Computed values

[r2SCAN+rVV10] Si-doped polar orthorhombic ZrO2 (Pca2₁) with Si on 6.25% of cation sites, film orientation (111), +1% biaxial strain, Zr30Si2O64 simulation cell, one quasi-random structure (remark: the polar phase is strongly distorted): volume per cation site = 34.07 Å³, mean polar displacement of the anions from their fluorite sites = 0.207 Å, mean in-plane stress (positive if tensile) = 1.3 GPa
[DFT-r2SCAN] alpha-quartz SiO2 (P3221), Sn on Si's site next to interstitial H, charge -1, C1 symmetry, local vibrational mode: the highest of 2, mainly a stretch of O-H (remark: rough, as the stretch pulls hard on its neighbours): harmonic wavenumber = 3175 cm-1, harmonic wavenumber (72-site cell, one k-point) = 3114 cm-1, harmonic wavenumber (D in place of the defect's H) = 2322 cm-1, harmonic wavenumber (¹⁸O in place of ¹⁶O at an O 0.99 Å from the defect's H) = 3164 cm-1
[LAK] YPd5Al2 (No. 139), r2SCAN-optimized geometry: product ρλ of resistivity and mean free path (constant mean free path, along a) = 17.0 ×10⁻¹⁶ Ω m², product ρλ of resistivity and mean free path (constant mean free path, along c) = 37.0 ×10⁻¹⁶ Ω m², product ρλ of resistivity and mean free path (constant mean free path, from the conductivity's mean over directions) = 20.7 ×10⁻¹⁶ Ω m²
[r2SCAN + Landauer transport] Cu substituting for Co at the Σ5 (310)[001] symmetric tilt grain boundary in fluorite CoSi2, 1.12 at/nm² of solute (remark: this method missed its lab check on pure metals' clean boundaries; a lower structure may exist; may not be converged): specific resistance added to the clean boundary's = 0.030 fΩ m², specific resistance = 2.38 fΩ m², mean electron reflection probability = 65.5 %, Landauer conductance per area = 0.2746 ×10¹⁵ S/m²
[ωB97X-D3(BJ)] gaseous CO2⁻, doublet, anion of: carbon dioxide (remark: the ion is at best metastable): harmonic wavenumber (mode 1 of 3 in ascending order) = 686 cm-1, harmonic wavenumber (mode 2 of 3 in ascending order) = 1249 cm-1, harmonic wavenumber (mode 3 of 3 in ascending order) = 1771 cm-1
[r2SCAN ΔSCF on r2SCAN+rVV10 geometries] hydroxyl-terminated beta-Ga2O3 (010) surface carrying 5.8 OH/nm² at terminal sites and 5.8 OH/nm² at bridging sites, surface Ga atom (bonded to 5 O, and to N of the adsorbate; 1.7 Å below the adsorbate-free surface's top heavy atom) beside the adsorbed product of the step O-H* + Hf(NMe2)4 → O-Hf(NMe2)3* + HNMe2, areal coverage of 0.73 per square nanometer (remark: its lab check passed, but had no case like this; its calibration, in a metal, may not carry over; the product may have lower forms): core-level Ga 2p3/2 binding energy (from the vacuum level of the adsorbate-free surface, calibrated to one measured line) = 1122.07 eV
[HSE06-D3(BJ)//r2SCAN+rVV10] clean α-Al2O3(0001) surface, etch step (*Br)2(*O)3AlBr → the surface without it + AlBr3(g) (AlBr3 leaving; once the site has reacted with 3 HBr), 1.37 nm² surface cell (remark: not checked against measurements; other bonds change too): reaction energy (to the separated products) = 6.11 eV
[RPBE//rev-vdW-DF2] reaction HF* → F* + H* on Al-terminated θ-CuAl2(001) precovered with 10.9 F per nm², surface cell area 1.46 nm² (remark: not checked against measurements; the surface itself rearranges; the layer rearranges into a lower form than its reference; the layer has a lower arrangement that the search missed; the search may have missed a lower arrangement of the layer; may include a further rebuilding of the surface): reaction energy (each species adsorbed separately) = -1.68 eV
[transition-state theory on r2SCAN+rVV10] amorphous HfO2 with 6.7 OH per nm², reaction SnCl4 → SnCl3* + Cl*, 1.19 nm² cell, gas at 10 Pa (remark: this method missed its lab check on sticking probabilities; one patch of a glass that a learned potential made; the product can fall back, so it assumes a further step that takes 1 s): log10 of the net rate per site in s⁻¹, ignoring competing reactions (150 °C) = -5.2, log10 of the net rate per site in s⁻¹, ignoring competing reactions (250 °C) = -4.2, log10 of the net rate per site in s⁻¹, ignoring competing reactions (350 °C) = -3.6, log10 of the net rate per site in s⁻¹, ignoring competing reactions (450 °C) = -3.1
[ωB97X-D3(BJ)] reactant complex of the gas-phase protolysis Ir(C2H4)2Cp + HCl → Ir(C2H4)2Cl + CpH, calculated as a singlet: H-C distance (bond that the reaction forms) = 2.81 Å, H-C Mayer bond order (bond that the reaction forms) = 0.00
[r2SCAN+rVV10] amorphous InGaZnO4 with 6.9 OH per nm², reaction O-H* + TiCl4 → O-TiCl3* + HCl (first ligand exchange), 1.16 nm² cell (remark: not checked against measurements; one patch of a glass that a learned potential made; other bonds change too): reaction energy (from the separated reactants to the separated products) = -1.41 eV, reaction energy (from the separated reactants to the adsorbed products, before desorption) = -1.55 eV, desorption energy of the gaseous product = 0.14 eV
[DFT-PBEsol] tetragonal (P42/nmc) ZrO2 with Sr on 6.25% of the cation sites and compensating vacancies on 3.12% of the O sites, with the dopants filling adjacent cation planes in turn, normal to the polar phase's b axis, stress-free, Zr30Sr2O62 cell (remark: not checked against measurements): mean optical permittivity = 5.43
[r2SCAN+rVV10] β-Si3N4(0001) with 6.0 OH/nm² and 6.0 NH/nm², (cyclopentadienyl)trimethoxohafnium adsorbed, 1.50 nm² supercell (remark: the slab has a lower form): shortest distance from the molecule's Hf to the surface's O = 2.34 Å, shortest distance from the molecule's O to the surface's H = 1.72 Å, elongation of the molecule's most stretched Hf-O bond on adsorption = 5 %, net Bader charge of the adsorbed molecule = 0.04 e
[r2SCAN on HSE06 geometries] diamond cubic silicon (No. 227), N_i, charge 0, spin 1/2, about Cs symmetry, nucleus: N with 3 Si at 1.73 to 1.78 Å, part of the defect, 1.73 Å from the atom with the most spin (remark: rough, as it's sensitive to the k-mesh; in a test radical the isotropic part was over 25% off the all-electron value): isotropic ¹⁴N hyperfine coupling a = 7.43 MHz, axial ¹⁴N hyperfine coupling b (A∥ = a + 2b) = 0.97 MHz
[rev-vdW-DF2] Me3Ga adsorbed on adsorbate-free Ta(110), molecular adsorption, coverage 0.81 nm⁻² (remark: at best metastable, as a reacted form is lower in r2SCAN+rVV10): shortest bond from adsorbate Ga to surface Ta = 2.76 Å
[r2SCAN-D4//ωB97X-D3(BJ)] gas-phase dissociation SiMe2F(NHSiMe3) → SiMe2F + NHSiMe3 (remark: not checked against measurements): bond dissociation energy at 0 K = 4.83 eV